First-principles data

| formula | symmetry | method | N_4d(E_F) of Sr in states/(eV·Sr atom) | N_3d(E_F) of Ca in states/(eV·Ca atom) | N_5s(E_F) of In in states/(eV·In atom) | N_5p(E_F) of In in states/(eV·In atom) | N_6s(E_F) of Bi in states/(eV·Bi atom) | N_6p(E_F) of Bi in states/(eV·Bi atom) |
|---|---|---|---|---|---|---|---|---|
| Bi4CaIn2Sr2 | C2/m | r2SCAN+rVV10 | 0.14 | 0.13 | 0.21 | 0.11 | 0.024 | 0.24 |